Crystal & Space group & Theory & Bulk modulus of elasticity [GPa] \\
\hline
La2ZrZn & P4mm & r²SCAN & 32.5 \\